When interstitial B in IrSi64 in R-3m is calculated with r2SCAN, the change in the cell's net magnetic moment due to a single boron interstitial is 0.00 μB.
When interstitial B in Nb2Mo2AlC3 in P63/mmc is calculated with r2SCAN, the change in the cell's net magnetic moment due to a single boron interstitial is 0.00 μB.
When the B interstitial (Bᵢ) in Hf₅CN₄ in R3̄m, rhombohedral is calculated with r2SCAN, the change in the cell's net magnetic moment due to a single boron interstitial is 0.00 μB.
When the B interstitial (Bᵢ) in MnGeN₂ in Pna2₁, orthorhombic is calculated with r2SCAN, the change in the cell's net magnetic moment due to a single boron interstitial is 1 μB.